LiScTl2F6 (Fm-3m), neutral Sc vacancy, 40-atom cell by HSE => calculated widest DOS gap near the Fermi level EF 2.403 eV, calculated energy separation between the highest filled and lowest empty states 1.414 eV, net spin magnetization integrated over the cell 1 μ_B, maximum atom-resolved spin moment 0.261 μ_B